Crystal; Case; Method; Remark; Result
GaN; P dopant on a N site complexed with a N vacancy (PN–VN), total spin moment of 0 μB in the +3 charge state and 1 μB in the +2 charge state; r2SCAN; "one charge is never the lowest (negative U); one charge would lose its carrier to a band; this method missed its lab check"; "E(2+/3+) - E_VBM -0.09 eV; E_CBM - E(2+/3+) 2.46 eV"
gaseous VCpF; name: (cyclopentadienyl)fluorovanadium; ωB97M-V//ωB97X-D3(BJ); -; ΔE_relax (cation, neutral geometry → cation geometry) -0.20 eV